Hg3ZnSe4 (mercury zinc selenide) [Amm2, orthorhombic], at 2 GPa / r2SCAN (remark: doubtful) / calculated band gap: 0.00 eV
Zr-Pt-Cu-Al compound Zr2PtCuAl4 [Amm2, orthorhombic] / PBEsol / volume: 16.4 Å³/atom
Pt-Ni-Cu-Al compound PtNiCuAl3 [P3m1, trigonal] / HSE06 / volume: 13.1 Å³/atom
ZnTeO4 [P2/c, monoclinic], at 8 GPa / PBEsol (remark: without LO-TO splitting) / top optical phonon: 792 cm-1